Computed values

Calculations on Mo2As2P [Cm] with LDA (remark: doubtful: it includes the strain energy of another functional's geometry) yield an E_f of -0.40 eV per atom.

Calculations on TaPtZn2 [P4mm] with PET-OMat-S (machine-learned potential) yield an E_f of -0.32 eV per atom.

Calculations on Mo3Re2S10 [Cm] with rVV10 yield an E_f of -0.73 eV per atom.

With LDA, we obtain for Hf8C3As2N3 [P-3m1] (remark: doubtful: it includes the strain energy of another functional's geometry) an E_f of -1.44 eV per atom.

Calculations on Ta2NbC3 [P-3m1] with PBEsol yield an E_f of -0.67 eV per atom.

With r2SCAN, we obtain for ordered Li2ZnSi0.5Ge0.5S4 [C2] (remark: doubtful: it includes the strain energy of another functional's geometry) an E_f of -1.12 eV per atom.

With HSE06, we obtain for ordered Sc0.625Al0.375N [P4mm] an E_f of -1.70 eV per atom.

With PBEsol, we obtain for In2GeSTe2 [I4mm] an E_f of -0.24 eV per atom.